First-principles data

Within BLYP, wurtzite MgSe (space group P63mc) (-4.5% biaxial strain in the (10-10) plane) is found to have a calculated minimum direct band gap of 2.624 eV. When unstrained MgSe (zinc blende, F-43m) is measured, the band gap is 4.05 eV (300 K).
Within HSE06, TiAg₂ZnS₄ (space group I4̄, No. 82) is found to have a calculated minimum direct band gap of 2.536 eV.
Ti₂Ge₃C₅ (space group P3m1, No. 156) (constrained to the Ti₂Si₃C₅ lattice) was studied in r2SCAN, where its calculated minimum direct band gap equals 1.652 eV.
Al₃In₂P₄Sb (space group R3m, No. 160) was studied in PBEsol, where its calculated minimum direct band gap equals 0.522 eV.
Within r²SCAN+D3(BJ), Sr2SbSnP (space group P21/m) is found to have a calculated minimum direct band gap of 0.974 eV.
Within r²SCAN+SOC, Al₈P₄As₃Sb (space group P3m1, No. 156) is found to have a calculated minimum direct band gap of 0.743 eV.
cesium strontium trifluoride (CsSrF₃) (space group R3c, No. 161) (constrained to the CsBaF₃ lattice) was studied in HSE06, where its calculated minimum direct band gap equals 7.688 eV.
Within DD-RSH-CAM, WTeO₆ (space group R3̄, No. 148) is found to have a calculated minimum direct band gap of 4.739 eV.
Ge₄SSeTe₂ (space group Pm, No. 6) was studied in r2SCAN, where its calculated minimum direct band gap equals 1.004 eV.
AlAgSSe (space group Pm, No. 6) was studied in r²SCAN+D3(BJ), where its calculated minimum direct band gap equals 0.669 eV.
Within GAM, Al₄GaSb₅ (space group R3m, No. 160) is found to have a calculated minimum direct band gap of 0.498 eV. In the lab, Al0.8Ga0.2Sb (alloy, F-43m) shows a band gap of 1.49 eV (300 K, cast ingot, p-type 8.6e17 to 2.8e18 cm-3, optical).
Al₃BP₄ (space group Pmm2, No. 25) was studied in PBEsol, where its calculated minimum direct band gap equals 0.797 eV.
Fr2Tl2I3Br (space group Pm) was studied in LC-ωPBE, where its calculated minimum direct band gap equals 8.377 eV.
NaLiTa2S4 (space group P-3m1) was studied in HSE06, where its calculated minimum direct band gap equals 2.040 eV.
InSr₂NaI₂Br₄ (space group P1, No. 1) (2 GPa) was studied in HSE06, where its calculated minimum direct band gap equals 3.945 eV.
YBiSbInO₆ (space group R3, No. 146) (2 GPa) was studied in HLE16, where its calculated minimum direct band gap equals 3.997 eV.